Computed values

| formula | space group | case | method | remark | result |
|---|---|---|---|---|---|
| WMoN | P2/m | +4.5% shear deformation between [010] and [100] | RPBE | - | density of states within about 0.2 eV of the Fermi level 0.589 states/eV per atom; energy relative to the unstrained cell 7.751 meV/atom; shear stress 4.550 GPa |
| Mg5LaY4 | P4/mmm | -1.5% uniaxial strain along [100], other dimensions held | PBEsol | - | density of states within about 0.2 eV of the Fermi level 1.201 states/eV per atom |
| α-stannous oxide | P4/nmm | - | PBE+D2 | - | density of states within about 0.2 eV of the Fermi level 0.036 states/eV per atom |
| TaWO₄ | Cmmm | - | LDA | - | density of states within about 0.2 eV of the Fermi level 0.441 states/eV per atom |
| body-centered cubic niobium metal | - | +2% (001) biaxial strain, out-of-plane dimension fixed | optB88-vdW | - | density of states within about 0.2 eV of the Fermi level 1.645 states/eV per atom; mean Fermi velocity 5.225 10⁵ m/s; mean in-plane stress, positive in tension 6.971 GPa |
| AuAgPb3 | C2 | - | r2SCAN | - | density of states within about 0.2 eV of the Fermi level 0.412 states/eV per atom |
| GeSb₂S₄ | R-3m | biaxially strained by +1% in the (0001) plane | rVV10 | - | density of states within about 0.2 eV of the Fermi level 0.458 states/eV per atom; energy relative to the unstrained cell 1.540 meV/atom; mean in-plane stress, positive in tension 1.042 GPa |
| Pb₄CI₄ | I4/mmm | - | r2SCAN+rVV10 | - | density of states within about 0.2 eV of the Fermi level 0.323 states/eV per atom |
| PtPdSi | F-43m | uniaxial [001] strain of -3% | rev-vdW-DF2 | - | density of states within about 0.2 eV of the Fermi level 0.405 states/eV per atom; mean Fermi velocity 7.299 10⁵ m/s; energy relative to the unstrained cell 2.000 meV/atom; uniaxial stress, positive in tension -3.807 GPa |
| Ti₄NbN₅ | Immm | - | PBEsol | - | density of states within about 0.2 eV of the Fermi level 0.433 states/eV per atom |
| tungsten hemiboride | I4/mcm | - | PBEsol | - | density of states within about 0.2 eV of the Fermi level 0.564 states/eV per atom |
| CaBe2Ge2-type ThNi₂P₂ | - | - | r2SCAN | - | density of states within about 0.2 eV of the Fermi level 0.418 states/eV per atom |
| NiZnSn₈ | C222 | - | RPBE | - | density of states within about 0.2 eV of the Fermi level 0.496 states/eV per atom |
| nickel(II) selenide | P6₃mc | - | LDA | - | density of states within about 0.2 eV of the Fermi level 1.095 states/eV per atom; mean Fermi velocity 3.733 10⁵ m/s |
| BaSb₂ | P2₁/m | - | PBE | doubtful | density of states within about 0.2 eV of the Fermi level 0.123 states/eV per atom |
| NbW2Mo3 | C2/m | -0.8% biaxial strain in the (010) plane | rev-vdW-DF2 | - | density of states within about 0.2 eV of the Fermi level 0.469 states/eV per atom |